Simulation summary

[r2SCAN with HSE06 band edges] cubic ordered Ga0.75Al0.25P (P-43m), Cd_Al defect, ordered alloy (remark: may be too deep; only probably shallow; this method missed its lab check): trap level Et − Ev (−1/0) = 0.20 eV, trap depth Ec − Et (−1/0) = 2.09 eV
[HSE06] monoclinic HfO2 (P2_1/c), (C_O–V_O) defect complex, at O sites with 4 Hf neighbors (average 2.20 Å) and 3 Hf neighbors (average 2.08 Å), spin moment 1 μB in the +1 charge state and 0 μB in the 0 charge state (remark: one charge is never the lowest (negative U)): trap level Et − Ev (0/+1) = 2.31 eV, trap depth Ec − Et (0/+1) = 3.41 eV
[DD-RSH-CAM] monoclinic Al7BN8 (Cm), Fe_Al defect, ordered compound, not a random alloy, Wyckoff site 4b, 4 × N at d_avg = 1.90 Å (remark: less sure for a partly filled d or f shell; this method missed its lab check): trap level Et − Ev (0/+2) = 0.66 eV, trap depth Ec − Et (0/+2) = 5.23 eV, trap level Et − Ev (−1/0) = 3.75 eV, trap depth Ec − Et (−1/0) = 2.14 eV
[DD-r2SCAN] cubic BAs, Ni_B defect, lowest-energy configuration for each charge state (remark: not checked against measurements): trap level Et − Ev (−1/0) = 0.67 eV, pressure coefficient of the energy separation from the VBM up to the (0/-1) level = 2 meV/GPa, pressure derivative of the (0/-1) level depth below the conduction-band minimum = -9 meV/GPa
[HSE06] wurtzite GaN (P63mc), Fe on Ga's site next to a vacancy of Ga, net spin 6 μB at charge -2 and 5 μB at charge -3, in a metastable form at charge -3 (remark: the spin is unsure): trap level Et − Ev (−3/−2) = 2.21 eV, trap depth Ec − Et (−3/−2) = 1.00 eV
[r2SCAN+rVV10 + spin-orbit coupling] an adatom of Al on free-standing monolayer GaTe (remark: the same atoms are lower as another defect; such values missed their lab check): trap level Et − Ev (0/+1) = 1.20 eV, trap depth Ec − Et (0/+1) = 0.51 eV, CTL (+1/0) w.r.t. vacuum = -4.21 eV
[G0W0 from r2SCAN + r2SCAN relaxation energies] rhombohedral BaTiO3 (R3m), Ru on Ba's site (remark: not converged with the cell's size; less sure for a partly filled d or f shell; the carriers may be the host's own; a charge may not be stable; the host's gap is unsure; a doubtful quasiparticle; not checked against measurements): trap level Et − Ev (−2/−1) = 3.68 eV
[r2SCAN+rVV10 + spin-orbit coupling] Al adatom on free-standing monolayer SnSe (puckered) (remark: such values missed their lab check): trap level Et − Ev (+1/+2) = -0.27 eV, trap depth Ec − Et (+1/+2) = 1.57 eV, CTL (+2/+1) w.r.t. vacuum = -4.92 eV, trap level Et − Ev (−1/+1) = 1.07 eV, trap depth Ec − Et (−1/+1) = 0.23 eV, CTL (+1/-1) w.r.t. vacuum = -3.57 eV
[r2SCAN with HSE06 band edges] C-type Sc₂O₃, substitutional Na on the Sc site, Wyckoff 8a site, 6-fold coordinated by O, mean neighbour distance 2.12 Å (remark: the carriers may be the host's own; a charge may not be stable; the host's gap may be too narrow; the carriers probably lie mostly on the host's atoms): trap level Et − Ev (0/+2) = 0.51 eV, trap depth Ec − Et (0/+2) = 5.18 eV
[r2SCAN+rVV10 + spin-orbit coupling] freestanding 2H-phase MoS2 monolayer with one S atom replaced by F under 2% in-plane biaxial tension (remark: such values missed their lab check): trap level Et − Ev (0/+1) = 0.60 eV, trap depth Ec − Et (0/+1) = 0.69 eV, CTL (+1/0) w.r.t. vacuum = -5.41 eV
[r2SCAN+rVV10 on r2SCAN geometries] Rh atom dissolved interstitially in amorphous GeSe2, averaged over cells with only the lowest-energy site of each counted (remark: not checked against measurements; a learned potential made the glass; the guest binds to a flaw of the glass in some cells; an electronic state is unsure): trap level Et − Ev (0/+1) = 0.57 eV, trap level Et − Ev (−1/0) = 0.73 eV
[HSE06] alpha-quartz SiO2, (F_O–Sn_Si) defect complex, total spin moment of 1 μB in the 0 charge state and 0 μB in the -1 charge state, with a metastable structure in the -1 charge state (remark: it has rearranged away from the named sites): trap level Et − Ev (−1/0) = 4.58 eV, trap depth Ec − Et (−1/0) = 3.24 eV
[r2SCAN] beta-Si3N4 (P63/m), Al on Si's site next to C on Si's site, net spin 1 μB at charge -2 and 0 μB at charge -3 (remark: the pair isn't bound at some charges; this method missed its lab check): trap level Et − Ev (−3/−2) = 4.10 eV, trap depth Ec − Et (−3/−2) = 0.89 eV
[DD-RSH-CAM] alpha-quartz GeO2 (P3121), interstitial Pd (remark: a lower state may be missing; less sure for a partly filled d or f shell; a charge may not be stable; the host's gap may be too wide; this method missed its lab check): trap level Et − Ev (0/+1) = 6.59 eV, trap depth Ec − Et (0/+1) = 1.79 eV, trap level Et − Ev (−1/0) = 6.75 eV, trap depth Ec − Et (−1/0) = 1.63 eV
[HISS] 4H-SiC, (N_C–V_Si) defect complex, on a hexagonal C lattice site and a quasi-cubic Si lattice site, total spin moment 1 μB in the 0 charge state and 2 μB in the -1 charge state (remark: may be a broken-symmetry spin state; this method missed its lab check): trap level Et − Ev (−1/0) = 1.93 eV, trap depth Ec − Et (−1/0) = 1.75 eV
[r2SCAN+rVV10 on r2SCAN geometries] interstitial Ge in Si-rich a-SiN:H (13 at.% H), averaged over cells with only the lowest-energy site of each counted (remark: not checked against measurements; the glass is a bond-switching model): trap level Et − Ev (0/+2) = 0.06 eV
[DD-r2SCAN] wurtzite ZnO (P6_3mc), vanadium-for-Zn substitution, M_tot = 1 μ_B at q = +2, M_tot = 2 μ_B at q = +1: trap level Et − Ev (+1/+2) = 1.58 eV, trap depth Ec − Et (+1/+2) = 1.77 eV
[HISS] bixbyite In2O3 (Ia-3), interstitial N, net spin 1 μB at charge +2 and 2 μB at charge +1 (remark: this method missed its lab check): trap level Et − Ev (+1/+2) = 2.61 eV, trap depth Ec − Et (+1/+2) = 0.93 eV
[G0W0 from r2SCAN + r2SCAN relaxation energies] cubic CeO2, Pb on Ce's site (remark: spin-orbit coupling matters here, and is left out; r2SCAN misplaces the host's 4f levels; the host's gap may be too narrow; not converged with the cell's size; not checked against measurements): trap level Et − Ev (−2/0) = 2.01 eV
[DD-PBE0 on r2SCAN geometries] an extra W atom in hydrogenated amorphous silicon carbide (SiC:H) with 42% H, mean over cells' lowest sites (remark: not checked against measurements; the glass is a bond-switching model; charge or spin leaves the guest in some cells; inside a band): trap level Et − Ev (+2/+3) = -0.21 eV
[G0W0 from r2SCAN + r2SCAN relaxation energies] Zn4SeS3 (P-43m), Pb on Zn's site, an ordered alloy (remark: spin-orbit coupling matters here, and is left out; the host's gap may be too narrow; not converged with the cell's size; not checked against measurements): trap level Et − Ev (+1/+2) = 0.69 eV, trap level Et − Ev (0/+1) = 1.15 eV
[HSE06] Zn2SnO4 (P4122), As on O's site, on the 8d site with 3 Zn + 1 Sn neighbours at a mean 2.04 Å (remark: a lower state may be missing; the host's gap may be too narrow; not checked against measurements): trap level Et − Ev (0/+1) = 2.33 eV, trap depth Ec − Et (0/+1) = 0.98 eV, trap level Et − Ev (−1/0) = 2.91 eV, trap depth Ec − Et (−1/0) = 0.40 eV
[G0W0 from r2SCAN + r2SCAN relaxation energies] GeSi3 (P-4m2), Mg on Si's site, an ordered alloy, on the 2g site with 2 Si + 2 Ge neighbours at a mean 2.38 Å (remark: a charge may not be stable; not converged with the cell's size; not checked against measurements): trap level Et − Ev (−2/−1) = 0.76 eV
[r2SCAN] alpha-Al2O3 (R-3c), Fe_i defect, lowest-energy configuration for each charge state (remark: the spin is unsure; not checked against measurements): trap level Et − Ev (+2/+3) = 1.33 eV, pressure coefficient of the energy separation from the VBM up to the (+3/+2) level = -19 meV/GPa, pressure derivative of the (+3/+2) level depth below the conduction-band minimum = 69 meV/GPa